Calculated properties

- amorphous In-Ga oxide (In:Ga = 1:5), Ga atom (neighbours O at 1.76, 1.83 and 1.92 Å; H at 1.67 Å; nearest metal Ga at 3.07 Å; 1.67 Å from the defect) at an O vacancy holding one H (charge +1; as H on metal; the missing O was bonded to 1 In and 2 Ga; nearest metals Ga at 1.6 Å, Ga at 2.0 Å, In at 2.5 Å, Ga at 3.3 Å and Ga at 3.6 Å): DFT (r2SCAN) (remark: such values missed their lab check; a learned potential made the glass) ⁷¹Ga C_Q -20.4 MHz, asymmetry parameter η of the electric field gradient tensor 0.49